First-principles data

Al2WV3C2 (P3m1), neutral antisite W on the Al sublattice (W_Al) (next to 6 Al and 6 V), 32-site supercell, all Δμ = 0 relative to the elemental phases
functional: DFT-PBEsol
formation enthalpy: 1.57 eV

ordered AgBS0.5Se1.5 (P1)
functional: DFT-PBEsol
median of the optical transition energies: 4.720 eV

TaTiSb(001) (I4/mmm), film 14.3 angstroms in thickness
functional: DFT-PBEsol
work function φ: 3.59 eV

SnMgF6(11-20) (R-3), film 10.6 angstroms in thickness
functional: DFT-PBEsol
electron affinity χ: 4.80 eV

ZnCu2SiS4 (Pmn2_1)
functional: LC-ωPBE
calculated maximum bandgap in the neighbourhood of the Fermi energy: 7.633 eV
calculated energy separation between the highest filled and lowest empty states: 7.633 eV
measured: optical gap 3.25 eV (orthorhombic wurtz-stannite, optical band edge)

GaBN2(11-20) (P3m1), film 4.3 angstroms in thickness
functional: DFT-PBEsol
calculated energy gap: 1.47 eV

GaZr2Hf4Sb2 (Amm2)
functional: DFT (r2SCAN)
polycrystalline transverse sound velocity: 2.531 km/s
Debye temperature from elastic wave velocities: 302.2 K

ordered InP0.75Sb0.25 (P1)
functional: DFT-PBEsol
calculated energy separation between the highest filled and lowest empty states: 0.000 eV